Simulation summary

[HISS] Ba2LaRuS3O3 (Fmm2): maximum site-projected spin moment = 1.843 μB
[r2SCAN meta-GGA] Sr4RuGaO8 (Cmmm), neutral Sr interstitial, 28-atom cell, from the pure elements (remark: not the ground state; doubtful): E_form = 1.5 eV
[DFT (PBEsol)] Zr12Ag2ZnGa (Fm-3): calculated E_g = 0.0 eV
[DFT (PBEsol)] monoclinic SrCaAu3Ag (No. 5) (remark: doubtful: the cell and its end members may not have kept one structure): Sr2Au3Ag–Ca2Au3Ag mixing energy (Fmmm endmembers as reference) = 4.041 meV/atom
[HSE12s] orthorhombic Ti3W(001) slab (No. 63), film thickness 8.8 Å (remark: doubtful: it includes the strain energy of another functional's geometry): surface energy per unit area = 2.1 J/m²
[HISS] tetragonal LaYBi(100) slab (No. 129), film thickness 9.2 Å: WF = 3.2 eV
[HSE06 hybrid DFT] Ta3WSe8, 2D sheet: N(E) within ~0.4 eV of E_F = 0.307 states/eV per atom
[r2SCAN meta-GGA] V2GaC MAX phase: unit-cell edge length a = 2.917 Å, length of lattice vector c = 12.79 Å [observed: a = 2.93, c = 12.84 Å (MAX phase)]
[DFT-LDA] CoIn2, (101) film, about 8 Å thick, with Ir for the outermost Co: N(E) within ~0.2 eV of E_F = 0.722 states/eV per atom, spin polarisation of the electronic states near the Fermi level = -1.99 %, maximum site-projected spin moment = 0.241 μB
[OFR2] cubic PdZn3(111) slab (No. 221), film thickness 6.6 Å: calculated E_g = 0.0 eV
[PET-MAD-S 1.6+D3(BJ) (machine-learned potential)] FrCdP (P4/nmm), (100) surface, 20.2 Å film: surface energy per unit area = 0.5 J/m²
[DFT (PBEsol)] tetragonal La2Au2Ga(100) slab (No. 127), film thickness 15.7 Å: surface energy per unit area = 1.1 J/m²
[HSE12s] MnPdGa2 (P4/mmm), (110) surface, 3.9 Å film (remark: doubtful): WF = 4.5 eV
[DFT-LDA] Sc2PTe2, sheet: N(E) within ~0.4 eV of E_F = 0.513 states/eV per atom
[HSEsol] TiV2Mo (Fm-3m), (110) surface, 4.3 Å film: WF = 4.4 eV
[DFT (PBEsol)] InGaN2 (Pm), Si substituting for Ga (site 2 of 3), 1 in 6: calculated E_gap (HOMO-LUMO) = 0.000 eV